Simulation summary

| Crystal | Case | Theory | Result |
|---|---|---|---|
| aqueous [Cr(C2H8N2)2(H2O)2]³⁺ | octahedral, quartet, ligand bound by 4 amine N; ligand, in any protonation state: ethylenediamine | ωB97M-V/SMD//B3LYP-D4 with no outer waters | HOMO energy -11.343 eV; LUMO eigenvalue (state may have diffuse character) 0.194 eV; ΔG_solv (implicit solvent) -1761.3 kJ mol⁻¹; μ about the COM 4.33 D |
| aqueous [WO2(C2HO4)(C2O4)(OH)]²⁻ | distorted octahedral, singlet, ligand bound by 3 carboxyl O, protonated at carboxyl O; ligand, in any protonation state: oxalate | ωB97M-V/SMD//B3LYP-D4 with no outer waters | HOMO energy -10.092 eV; LUMO eigenvalue (state may have diffuse character) 0.516 eV; ΔG_solv (implicit solvent) -709.2 kJ mol⁻¹; μ about the COM 9.85 D |
| [TiF2(OH)(H2O)3] in water | octahedral, doublet | ωB97M-V/SMD//B3LYP-D4 with no outer waters | HOMO energy -7.745 eV; LUMO eigenvalue (state may have diffuse character) 0.548 eV; ΔG_solv (implicit solvent) -163.4 kJ mol⁻¹; net dipole moment 8.45 D |
| [Pt(C2H3O2)2(H2O)2] in water | square planar, singlet, ligand bound by 2 carboxyl O; ligand, in any protonation state: acetate | ωB97M-V/SMD//B3LYP-D4 with no outer waters | HOMO energy -9.611 eV; LUMO eigenvalue (state may have diffuse character) 0.746 eV; ΔG_solv (implicit solvent) -66.7 kJ mol⁻¹; net dipole moment 2.22 D |
| [Ru(C2HO4)(H2O)5]⁺(aq) | octahedral, singlet, ligand bound by 1 carboxyl O, protonated at carboxyl O; ligand, in any protonation state: oxalate | ωB97M-V/SMD//B3LYP-D4 with no outer waters | HOMO energy -8.105 eV; LUMO eigenvalue (state may have diffuse character) 0.448 eV; ΔG_solv (implicit solvent) -382.9 kJ mol⁻¹; μ about the COM 17.71 D |
| [ReO3(C3H3O4)(H2O)2] in water | distorted octahedral, singlet, ligand bound by 1 carboxyl O, protonated at carboxyl O; ligand, in any protonation state: malonate | ωB97M-V/SMD//B3LYP-D4 with no outer waters | HOMO energy -11.052 eV; LUMO eigenvalue (state may have diffuse character) -0.621 eV; ΔG_solv (implicit solvent) -134.5 kJ mol⁻¹; net dipole moment 11.32 D |
| [As(H3SiO4)2(OH)] in water | trigonal pyramidal, singlet, ligand bound by 2 O, protonated at O ×6; ligand, in any protonation state: silicate | ωB97M-V/SMD//B3LYP-D4 with no outer waters | HOMO energy -10.367 eV; LUMO eigenvalue (state may have diffuse character) 0.609 eV; ΔG_solv (implicit solvent) -147.3 kJ mol⁻¹; net dipole moment 10.76 D |
| [Ru(C6H4O2)3]3− in water | octahedral, doublet, ligand bound by 6 phenolic O; ligand, in any protonation state: catecholate | ωB97M-V/SMD//B3LYP-D4 with no outer waters | HOMO energy -6.586 eV; LUMO eigenvalue (state may have diffuse character) 0.729 eV; ΔG_solv (implicit solvent) -1442.3 kJ mol⁻¹; μ about the COM 2.50 D |
| [Cu(C2H3O2)3]2− in water | distorted T-shaped, singlet, ligand bound by 3 carboxyl O; ligand, in any protonation state: acetate | ωB97M-V/SMD//B3LYP-D4 with no outer waters | HOMO energy -7.807 eV; LUMO eigenvalue (state may have diffuse character) 0.954 eV; ΔG_solv (implicit solvent) -785.6 kJ mol⁻¹; μ about the COM 7.39 D |
| aqueous [TiF2(OH)2(H2O)2]⁻ | distorted octahedral, doublet | ωB97M-V/SMD//B3LYP-D4 with no outer waters | HOMO energy -6.906 eV; LUMO eigenvalue (state may have diffuse character) 0.648 eV; ΔG_solv (implicit solvent) -401.9 kJ mol⁻¹; μ about the COM 15.29 D |
| aqueous [VO2(C2H5NO2)2(H2O)]⁺ | trigonal bipyramidal, singlet, ligand bound by 2 carboxyl O, protonated at amine N ×2; ligand, in any protonation state: glycinate | ωB97M-V/SMD//B3LYP-D4 with no outer waters | HOMO energy -10.741 eV; LUMO eigenvalue (state may have diffuse character) -0.256 eV; ΔG_solv (implicit solvent) -473.9 kJ mol⁻¹; μ about the COM 30.24 D |
| [Cu(C6H5O3)(H2O)] in water | distorted T-shaped, singlet, ligand bound by 1 carbonyl O and 1 phenolic O; ligand, in any protonation state: maltolate | ωB97M-V/SMD//B3LYP-D4 with no outer waters | HOMO energy -7.903 eV; LUMO eigenvalue (state may have diffuse character) 0.622 eV; ΔG_solv (implicit solvent) -78.3 kJ mol⁻¹; net dipole moment 3.20 D |
| aqueous [WF(OH)4(H2O)]⁻ | octahedral, triplet | ωB97M-V/SMD//B3LYP-D4 with no outer waters | HOMO energy -6.633 eV; LUMO eigenvalue (state may have diffuse character) 0.775 eV; ΔG_solv (implicit solvent) -337.7 kJ mol⁻¹; μ about the COM 7.89 D |
| [Hf(C6H4O2)(OH)(H2O)4]⁺(aq) | pentagonal bipyramidal, singlet, ligand bound by 2 phenolic O; ligand, in any protonation state: catecholate | ωB97M-V/SMD//B3LYP-D4 with no outer waters | HOMO energy -7.822 eV; LUMO eigenvalue (state may have diffuse character) 0.481 eV; ΔG_solv (implicit solvent) -411.1 kJ mol⁻¹; μ about the COM 19.95 D |
| aqueous [Cd(C3H4N2)2(H2O)4]²⁺ ion | octahedral, singlet, ligand bound by 2 ring N, protonated at ring N ×2; ligand, in any protonation state: imidazole | ωB97M-V/SMD//B3LYP-D4 with no outer waters | HOMO energy -9.283 eV; LUMO eigenvalue (state may have diffuse character) 0.419 eV; ΔG_solv (implicit solvent) -728.5 kJ mol⁻¹; μ about the COM 4.08 D |